First-principles data

## monoclinic HfO2, H_i–C_O complex, on the O site with 4 Hf neighbours at a mean 2.20 Å, net spin 1 μB at charge 0 and 0 μB at charge -1, in a metastable form at charge 0
HISS + one-dimensional multiphonon theory with HSE06 coupling results
remark: one charge is never the lowest (negative U); the host also self-traps holes; other routes probably dominate; such values missed their lab check badly, and real capture can be far faster
hole capture cross-section σ_p at 300 K via direct multiphonon emission, defect charge q = -1 before capture: 9.1e-24 cm²

## 4H-SiC, Be_C, on the quasi-cubic site of C, net spin 1 μB at charge +3 and 0 μB at charge +2
r2SCAN + one-dimensional multiphonon theory with HSE06 coupling results
remark: it has rearranged away from the named sites; a lower electronic state was found; the repulsion is overstated; such values missed their lab check badly, and real capture can be far faster
hole capture cross-section σ_p at 300 K via direct multiphonon emission, defect charge q = +2 before capture: 1.6e-19 cm²

## Ga1 N1, V_Ga–Sc_Ga complex, net spin 1 μB at charge -2 and 0 μB at charge -3
HISS + one-dimensional multiphonon theory with HSE06 coupling results
remark: such values missed their lab check badly, and real capture can be far faster
σ_n (direct multiphonon, 300 K, q = -2): 2.5e-21 cm²

## β-Si3N4, V_N, on the N site with 3 Si neighbours at a mean 1.73 Å, net spin 1 μB at charge +2 and 0 μB at charge +1
DD-r2SCAN + one-dimensional multiphonon theory with HSE06 coupling results
remark: one charge is never the lowest (negative U); from an extrapolated curve; such values missed their lab check badly, and real capture can be far faster
hole capture cross-section σ_p at 300 K via direct multiphonon emission, defect charge q = +1 before capture: 4.4e-21 cm²

## Si, Pt_Si–Ga_Si complex, net spin 0 μB at charge +1 and 1 μB at charge 0
DD-r2SCAN + one-dimensional multiphonon theory with HSE06 coupling results
remark: from an extrapolated curve; such values missed their lab check badly, and real capture can be far faster
hole capture cross-section σ_p at 300 K via direct multiphonon emission, defect charge q = 0 before capture: 2.4e-17 cm²